Calculated properties

corundum (alumina), Ag<sub>i</sub>, charge 0, spin 1/2, about C3 symmetry, nucleus: Ag with 2 Al at 2.17 to 2.41 Å and 6 O at 2.22 to 2.27 Å, part of the defect, 2.17 Å from the atom with the most spin | HSE06 (remark: this charge is never the stable one) | integrated spin magnetization in the atom's Voronoi volume: 0.183 electrons | l = 0 projected spin population in the atom's PAW sphere: 0.058 electrons | spin-up minus spin-down p occupation in the atom's PAW sphere: 0.025 electrons | d-projected spin magnetization within the atom's PAW sphere: 0.014 electrons | N<sub>f</sub>↑ − N<sub>f</sub>↓ in the atom's PAW sphere: 0.004 electrons
diamond-cubic germanium [Fd-3m, No. 227], Mn<sub>Ge</sub>, at the measured lattice, charge -2, spin 5/2, about Td symmetry, nucleus: Ge with 3 Ge at 2.43 to 2.44 Å and 1 Mn at 2.46 Å, 2.46 Å from the atom with the most spin, mean of 4 alike | HSE06 | integrated spin magnetization in the atom's Voronoi volume: -0.003 electrons | l = 0 projected spin population in the atom's PAW sphere: -0.008 electrons | spin-up minus spin-down p occupation in the atom's PAW sphere: -0.034 electrons | d-projected spin magnetization within the atom's PAW sphere: 0.009 electrons